V_In^0 in Ga3InNAs3 [Pm, No. 6] (32-site supercell) was studied in r2SCAN, where its near-Fermi-level density of states (DOS, window half-width ≈ 0.4 eV) equals 0.230 states/eV per atom. Sb_S in Cd3BeS4 [P-43m, No. 215] (1/16 substitution) was studied in HSE06 (remark: doubtful: it includes the strain energy of another functional's geometry), where its energy of substitution equals 3.1 eV. Within r2SCAN, a thin (10-10)-oriented layer of Zr2HfC3 (~11 Å thick ({211} of the parent cubic lattice)) is found to have a near-Fermi-level density of states (DOS, window half-width ≈ 0.2 eV) of 0.410 states/eV per atom. V_N^0 in MoTiCN [P3, No. 143] (36-site supercell) was studied in PBEsol, where its near-Fermi-level density of states (DOS, window half-width ≈ 0.4 eV) equals 0.424 states/eV per atom.